DFT results

compound & case & method & remark & intensity-weighted mean harmonic frequency [cm⁻¹] & harmonic frequency with H replaced by D [cm⁻¹] \\
\hline
α-cristobalite SiO$_{2}$(101) with a single-silanol density of 4.9 nm⁻² & band of the rock of CH3 bonded to O (6 modes per cell) at the reacting site after the step Hf-O-H* + Ti(OMe)4 → Hf-O-Ti(OMe)3* + MeOH (earlier: HfCl4 binds at O-H and loses Cl as HCl, then H2O replaces the grafted group's Cl with OH, releasing HCl (three times)), 1.6 nm² cell & r2SCAN+rVV10 & such values missed their lab check in r2SCAN+rVV10; the product may have lower forms & 1167 & 903 \\